When a two-dimensional crystal of TaWO$_{4}$ (Cm, no. 8) (2 ML) is calculated with r2SCAN+D3(BJ), the density of states within about 0.2 eV of the Fermi level is 0.325 states/eV per atom. We ran GGA-PBEsol on Mn$_{2}$Ga$_{2}$Si (P$\bar{3}$m1, no. 164) and found that its elastic constant C13 is 49.06 GPa, its elastic constant C33 is 296.7 GPa, its elastic constant C44 is 66.79 GPa, its largest spin moment on one atom is 1.772 μB, its Poisson's ratio (Hill average) is 0.296 and its longitudinal speed of sound in a polycrystal is 5.728 km/s. We ran GGA-PBEsol on the (100) surface of LaScPt2Zn (I-4m2) (6.1 Å film) and found that its surface energy is 1.32 J/m². When Sc$_{5}$MnCu$_{4}$(110) (P4/mmm, no. 123) (d$_{slab}$ = 9.0 Å) is calculated with GGA-PBEsol, the magnetic moment is 0.20 μB per atom. When GeS$_{2}$ (P2$_{1}$/c, no. 14) is calculated with r2SCAN+D3(BJ), the shear modulus (Hill average) is 8.94 GPa, the Young's modulus (Hill average) is 22.74 GPa and the Poisson's ratio (Hill average) is 0.272. Measurements on GeS2 (amorphous) find a shear modulus of 6.06 GPa (glass, listed for glass transition range) and a Young's modulus of 20 GPa. We ran r²SCAN on a neutral Cd monovacancy (V$_{Cd}$) (site 4 of 6) in Cd$_{6}$HgTe$_{7}$ (P1, no. 1) (28-site supercell) and found that its mean outward shift of the defect site's first shell of neighbours is -0.224 Å and its largest shift of a host atom is 0.278 Å. We ran r2SCAN+rVV10 on LaCoIr (Imma, no. 74) and found that its calculated band gap is 0.00 eV. We ran r2SCAN+D3(BJ) on N substituting for S (site 2 of 2) in SeS (P212121) (1 in 16) and found that its lattice constant a is 6.837 Å, its lattice constant b is 7.326 Å, its lattice constant c is 8.335 Å, its mean distance from the doped site to its 2 nearest neighbours is 1.790 Å and its change in volume per atom is -1.302 %. When a neutral Zn vacancy (2-fold site) in Zn3In2Ge3N8 (Cmm2) (32-atom cell) is calculated with EV93 (remark: doubtful: the cell, or its vacuum, may be too small for this result), the density of states within about 0.4 eV of the Fermi level is 0.069 states/eV per atom. When Ag2Cu3Al (P2/m) is calculated with MACE-MPA-0 (machine-learned potential), the shear modulus (Hill average) is 32.57 GPa, the Young's modulus (Hill average) is 88.55 GPa, the Poisson's ratio (Hill average) is 0.359, the longitudinal speed of sound in a polycrystal is 4.225 km/s, the transverse speed of sound in a polycrystal is 1.980 km/s and the elastic Debye temperature is 272.5 K. When GaAl$_{3}$As$_{2}$Sb$_{2}$(11$\bar{2}$0) (P3m1, no. 156) (d$_{slab}$ = 10.4 Å) is calculated with r²SCAN, the electron affinity is 3.87 eV. We ran HISS+SOC on the (110) surface of ScPdAuZn (F-43m) (6.8 Å film) (remark: doubtful: it includes the strain energy of another functional's geometry) and found that its surface energy is 1.23 J/m². We ran r2SCAN+SOC on Ag$_{3}$AsSe$_{4}$ (P$\bar{4}$3m, no. 215) and found that its density of states within about 0.4 eV of the Fermi level is 0.379 states/eV per atom. When MnPd$_{4}$Zn$_{3}$ (Pmmm, no. 47) is calculated with LDA, the density of states within about 0.4 eV of the Fermi level is 0.314 states/eV per atom, the spin polarisation near the Fermi level is -24.75 % and the largest spin moment on one atom is 3.792 μB. We ran HSE06 on Ag$_{2}$TeI$_{4}$(100) (I4/m, no. 87) (d$_{slab}$ = 16.0 Å) and found that its electron affinity is 4.80 eV. We ran GGA-PBEsol on MgHf$_{2}$Ni$_{2}$(100) (P4/mbm, no. 127) (d$_{slab}$ = 14.4 Å) and found that its work function is 3.89 eV. When MgNb$_{2}$S$_{4}$(001) (Pnnm, no. 58) (d$_{slab}$ = 5.0 Å) is calculated with r²SCAN, the surface energy is 1.37 J/m². We ran r²SCAN on CuGaGe(110) (F$\bar{4}$3m, no. 216) (d$_{slab}$ = 8.2 Å) and found that its mean distance to the nearest neighbour is 2.486 Å, its distance between the film's outermost nuclei is 6.273 Å and its shortest distance between two atoms is 2.430 Å. When a neutral O monovacancy (V$_{O}$) (next to 4 Y) in Y$_{6}$IrO$_{12}$ (R$\bar{3}$, no. 148) (38-site supercell) is calculated with HSE06, the mean outward shift of the defect site's first shell of neighbours is 0.223 Å and the largest shift of a host atom is 0.343 Å. When ScGa$_{2}$N$_{3}$(010) (Cmc2$_{1}$, no. 36) (d$_{slab}$ = 8.6 Å) is calculated with r2SCAN+D3(BJ)-ATM+SOC, the ionization energy is 5.60 eV. When YbNiAl(10$\bar{1}$0) (P$\bar{6}$2m, no. 189) (d$_{slab}$ = 11.4 Å) is calculated with GGA-PBEsol (remark: doubtful), the density of states within about 0.2 eV of the Fermi level is 1.693 states/eV per atom. When Ni5In (Cmmm) is calculated with GGA-PBEsol, the lattice constant a is 3.637 Å, the lattice constant b is 10.74 Å, the lattice constant c is 3.611 Å, the density is 9.615 g/cm³, the mean distance to the nearest neighbour is 2.467 Å and the shortest distance between two atoms is 2.417 Å. We ran GGA-PBEsol on Zr$_{4}$MnRh$_{3}$ (P4/mmm, no. 123) (remark: without LO-TO splitting) and found that its highest zone-center phonon is 248 cm⁻¹. When Mn$_{2}$PtAl$_{3}$ (P4/mmm, no. 123) is calculated with HSE06, the density of states within about 0.4 eV of the Fermi level is 0.298 states/eV per atom, the spin polarisation near the Fermi level is -22.67 % and the largest spin moment on one atom is 3.403 μB. We ran r²SCAN on the (010) surface of MoRuGe4 (P21/m) (5.2 Å film) and found that its surface energy is 1.38 J/m². When Fe$_{2}$Co$_{3}$Ga(10$\bar{1}$0) (P$\bar{3}$m1, no. 164) (d$_{slab}$ = 3.4 Å) is calculated with HSE06 (remark: doubtful: it includes the strain energy of another functional's geometry), the surface energy is 2.27 J/m². We ran LDA on Cu$_{8}$GaSi$_{2}$ (Immm, no. 71) and found that its density of states within about 0.4 eV of the Fermi level is 0.263 states/eV per atom. When InGa$_{2}$Al$_{5}$N$_{8}$ (Pmm2, no. 25) is calculated with PBEsol+D3(BJ), the calculated widest gap near the Fermi level is 1.860 eV and the calculated gap between filled and empty levels is 1.860 eV. When Ni$_{2}$CuTe$_{4}$S$_{2}$ (Cm, no. 8) is calculated with PBEsol+DMFT, the largest lasting moment of a d shell in the paramagnet is 0.066 μB, the largest instantaneous moment of a d shell is 1.038 μB and the mass enhancement of the quasiparticles is 1.081. We ran r2SCAN+SOC on substitutional B on the C site (B$_{C}$) (site 4 of 6) in Zr$_{2}$Ta$_{2}$AlC$_{3}$ (P3m1, no. 156) (substituted fraction x = 1/24) and found that its substitution energy is 0.64 eV. We ran GGA-PBEsol on the (311) surface of L12 TaIr3 (Pm-3m) (3.5 Å film) and found that its density of states within about 0.2 eV of the Fermi level is 1.359 states/eV per atom. We ran LDA on a neutral As monovacancy (V$_{As}$) (site 3 of 7) in Ga$_{4}$Al$_{4}$As$_{7}$Sb (Cm, no. 8) (32 atoms per supercell, pure elements as reference) (remark: doubtful: it includes the strain energy of another functional's geometry) and found that its formation energy is 3.68 eV.